## amorphous InGaZnO4 (cooled at 270 K/ps), Zn atom (bonded to 5 O; to 4 O without the defect; 3.70 Å from the defect) at an O vacancy (charge +2; the missing O was bonded to 1 In and 2 Ga; nearest metals Ga at 1.6 Å, Ga at 2.1 Å, In at 2.3 Å, In at 3.3 Å and Zn at 3.6 Å)
r²SCAN results
remark: such values missed their lab check; a learned potential made the glass; includes a lasting rearrangement of the glass
quadrupole coupling C_Q of ⁶⁷Zn: 26.0 MHz
field-gradient asymmetry η: 0.50